Compound & Symmetry & Case & Method & Result & observed \\
\hline
Sc2SeO5 & Aem2 & - & SG4 & computed band gap 3.49 eV & - \\
SnGe & Amm2 & - & DFT (PBEsol) & mean density of states in a window of roughly ±0.2 eV centred on E_F 0.385 states/eV per atom & - \\
TaPt4SSe9 & P3m1 & - & rev-vdW-DF2 & mean density of states in a window of roughly ±0.4 eV centred on E_F 0.342 states/eV per atom & - \\
TiCo & Pm-3m & (110) in-plane biaxial strain of +2% & DFT (PBEsol) & computed band gap 0.00 eV & unstrained TiCo (Pm-3m): band gap 0 eV (a metal, no gap) \\